Within r2SCAN (on a learned potential's structures, which DFT didn't relax again where its forces were small, with any size correction from that potential's own relaxations), Mg₂B₂O₅ in P1̄, triclinic (ion: Mg, by: vacancy, directions: 1) is found to have an activation energy for magnesium vacancy hopping of 1.13 eV.
Within r2SCAN (on a learned potential's structures, which DFT didn't relax again where its forces were small, with any size correction from that potential's own relaxations), Mg₃NF₃ in Pm3̄m, cubic (ion: Mg, by: vacancy, directions: 1) is found to have an activation energy for magnesium vacancy hopping of 1.27 eV.